Calculated properties

crystal, system, theory, remark, "pseudocubic lattice parameter, shortest axis [Å]", intermediate edge length of the pseudocubic cell [Å], "max(apc, bpc, cpc) [Å]"
tetragonal (P42/nmc) Hf0.5Zr0.5O2 with S on 6.25% of the anion sites, "stress-free, one quasi-random Hf16Zr16O60S4 cell", PBEsol, "not checked against measurements; the tetragonal cell is distorted, and is tetragonal only on average", 5.138, 5.163, 5.272